DFT results

At the PBEsol ΔSCF on r2SCAN geometries level, Ni replacing Al in rhombohedral perovskite lanthanum aluminium oxide (charge +1, atom: Al with 6 O at 1.87 to 1.98 Å, 3.8 Å from the defect) (remark: such values missed their lab check, which had only other elements) shows a core-level Al 2p binding-energy shift (relative to the perfect crystal) of 0.17 eV. According to r2SCAN ΔSCF on HSE06 geometries, an Al atom (bonded to 5 O at 1.77 to 2.09 Å; 4.6 Å from the defect's centre; 1.8 Å into the amorphous Al2O3 from the interface) at interstitial H (charge +1; 0.1 Å into the amorphous Al2O3 from the interface) in a stack of amorphous SiO2 capped with amorphous Al2O3 (remark: atoms' shifts narrowly missed their lab check; one small model of the interface; includes a wider rearrangement of the stack; the frozen core made Al's shifts 12% off in test molecules) has a core-level Al 2p binding-energy shift (relative to the same atom without the defect) of 0.60 eV. According to LAK ΔSCF on r2SCAN geometries, an Al atom (bonded to 1 C at 2.17 Å, 5 Ti at 2.90 to 3.06 Å and 1 Hf at 3.33 Å; bonded to the added C; in the electrode's outer plane) at C on O's site (0.4 Å outside the electrode's outer plane) in a stack of amorphous HfO2 capacitor with Ti3AlC(001) electrodes (remark: atoms' shifts narrowly missed their lab check; one small model of the interface; includes a wider rearrangement of the stack; atoms move off their sites; the stack's own moments are left out; the frozen core made Al's shifts 12% off in test molecules) has a core-level Al 2p binding-energy shift (relative to the mean line inside the electrode without the defect) of 0.41 eV. At the PBEsol ΔSCF on r2SCAN geometries level, the N-Al pair (N_O–Al_La) in hexagonal lanthanum sesquioxide (P-3m1) (charge -1, on the O site with 4 La at 2.37 to 2.45 Å, atom: Al with 3 O at 1.82 to 1.85 Å, 1 N at 1.86 Å and 1 La at 3.20 Å, part of the defect) (remark: such values missed their lab check, which had only other elements) shows a core-level Al 2p binding-energy shift (relative to Al on La's site at charge 0) of -0.50 eV. At the r2SCAN ΔSCF on HSE06 geometries level, an Al atom (bonded to 5 O at 1.74 to 2.06 Å; 3.5 Å from the defect's centre; 2.1 Å into the amorphous Al2O3 from the interface) at an O vacancy with added S (charge +4; 1.3 Å into the amorphous In3GaZn2O8 from the interface) in a stack of amorphous Al2O3 on amorphous In3GaZn2O8 (remark: atoms' shifts narrowly missed their lab check; one small model of the interface; includes a wider rearrangement of the stack; atoms move off their sites; the passivant doesn't stay bonded at the defect; the frozen core made Al's shifts 12% off in test molecules) shows a core-level Al 2p binding-energy shift (relative to the mean line inside the amorphous Al2O3 without the defect) of 1.73 eV. At the r2SCAN ΔSCF on HSE06 geometries level, an Al atom (bonded to 4 O at 1.70 to 1.79 Å; 2.1 Å from the defect's centre; 0.2 Å into the amorphous InGaZnO4 from the interface) at an O vacancy (charge +2; 0.2 Å into the amorphous InGaZnO4 from the interface) in a stack of amorphous InGaZnO4 capped with amorphous Al2O3 (remark: atoms' shifts narrowly missed their lab check; one small model of the interface; includes a wider rearrangement of the stack; the frozen core made Al's shifts 12% off in test molecules) shows a core-level Al 2p binding-energy shift (relative to the same atom without the defect) of 0.01 eV. According to PBEsol ΔSCF on r2SCAN geometries, an Al atom (bonded to 5 O at 1.79 to 2.01 Å and 1 Cl at 2.49 Å; bonded to the added Cl; 3.5 Å into the amorphous Al2O3 from the electrode's outer plane) at interstitial Cl (2.2 Å into the amorphous Al2O3 from the electrode's outer plane) in a stack of a-Al2O3 between two Mo(110) contacts (6.2 extra O/nm²) (remark: atoms' shifts narrowly missed their lab check; one small model of the interface; the stack has a lower, rebuilt form; includes a wider rearrangement of the stack; the frozen core made Al's shifts 12% off in test molecules) has a core-level Al 2p binding-energy shift (relative to the same atom without the defect) of -0.17 eV, an initial-state part of the Al 2p shift (relative to the same atom without the defect) of -0.19 eV and a final-state (screening) part of the Al 2p shift (relative to the same atom without the defect) of 0.02 eV. According to PBEsol ΔSCF on HSE06 geometries, an Al atom (bonded to 5 O at 1.77 to 2.07 Å; 3.6 Å from the defect's centre; 4.4 Å into the amorphous Al2O3 from the interface) at an O vacancy (charge 0; 3.5 Å into the amorphous Al2O3 from the interface) in a stack of (001)Ge/Al2O3 structure (remark: atoms' shifts narrowly missed their lab check; one small model of the interface; the frozen core made Al's shifts 12% off in test molecules) has a core-level Al 2p binding-energy shift (relative to the mean line inside the amorphous Al2O3 without the defect) of -0.47 eV, an initial-state part of the Al 2p shift (relative to the mean line inside the amorphous Al2O3 without the defect) of -0.36 eV and a final-state (screening) part of the Al 2p shift (relative to the mean line inside the amorphous Al2O3 without the defect) of -0.11 eV.